Computed values

Q: What does transition-state theory on r²SCAN+rVV10 (no better than guessing on published processes) give for the initial uptake of tricarbonyl(trimethylenemethane)ruthenium after the inhibitor butylphosphonic acid (100 Pa; a full layer wherever it stays) on TiN(111) with a full O layer on the sites of the next N layer and one third of the O terminated by H, versus amorphous SiO2 (4.1 OH/nm²) (at 10 Pa precursor) (remark: this method missed its lab check on sticking probabilities; first steps on ideal surfaces, not a film's selectivity; one patch of a glass that a learned potential made; the reference surface relaxed to a lower form; the slab has a lower form; this approach missed its lab check on selectivity; uptake on SiO2 may be too high; uptake on oxidised TiN is rough)?
A: The log10 of the uptake rate on oxidised TiN over that on SiO2 at 150 °C is 5.1 and the log10 of the uptake rate on oxidised TiN over that on SiO2 at 250 °C is 4.3.